First-principles data

Calculations on Ba4Au2BiP (Pmmm) with PBEsol yield a density of 7.811 g/cm³, a mean distance to the nearest neighbour of 3.406 Å, a lattice constant a of 5.605 Å, a lattice constant b of 5.632 Å, a lattice constant c of 7.968 Å and a mean distance from the Bi site to its 6 nearest neighbours of 3.512 Å.

With r2SCAN+D3(BJ), we obtain for CaPdCl6 (#166) an energy of formation of -1.34 eV per atom.

Calculations on ZrSnS2Se2 (P3m1) (+2.4% biaxial strain in the (0001) plane, other dimensions held) with r2SCAN+D3(BJ) yield a mean distance to the nearest neighbour of 2.640 Å, a shortest distance from S to its first shell of neighbours of 2.585 Å and a longest distance from S to its first shell of neighbours of 2.624 Å.

With PBEsol, we obtain for CoAgCu2 (#25) an energy of formation of 0.22 eV per atom.